{"compound": "La2TeS", "space_group": "R-3m", "method": "r²SCAN", "density of states within about 0.2 eV of the Fermi level [states/eV per atom]": 0.344, "mean Fermi velocity [10⁵ m/s]": 3.714}
{"compound": "Ni14CoMn", "space_group": "Amm2", "system": "under uniaxial strain of -2.4% in the [010] direction", "method": "r²SCAN", "volume [Å³/atom]": 10.6}